SrBiPtO6 (space group P312) / r²SCAN / states at Fermi level with spin-orbit coupling: 0.57 per eV per atom
Zr10Zn3Bi3 (space group P-62m) / r²SCAN / states at Fermi level with spin-orbit coupling: 0.35 per eV per atom
TaMoGa (space group I4mm) / r²SCAN / states at Fermi level with spin-orbit coupling: 0.30 per eV per atom
Au2I6Br (space group P-1) / r2SCAN+rVV10 / states at Fermi level with spin-orbit coupling: 0.44 per eV per atom
Sc2Hf4Ga3N3 (space group C2/c) / r²SCAN / states at Fermi level with spin-orbit coupling: 0.25 per eV per atom
Cu2GaTe2S (space group Cc) / r²SCAN / states at Fermi level with spin-orbit coupling: 0.41 per eV per atom
La4Au9Al13 (space group P-6m2) / r²SCAN / states at Fermi level with spin-orbit coupling: 0.37 per eV per atom
Ir2InB (space group Imm2) / r²SCAN / states at Fermi level with spin-orbit coupling: 0.39 per eV per atom
BaPd2Au (space group R-3m) / r²SCAN / states at Fermi level with spin-orbit coupling: 0.29 per eV per atom
NiPt5As (space group P4/mmm) / r²SCAN / states at Fermi level with spin-orbit coupling: 0.67 per eV per atom
LaPtCu2 (space group R3m) / r²SCAN / states at Fermi level with spin-orbit coupling: 0.42 per eV per atom / cohesive energy with spin-orbit coupling: 4.72 eV/atom
AuZn5 (space group Cm) / r²SCAN / states at Fermi level with spin-orbit coupling: 0.18 per eV per atom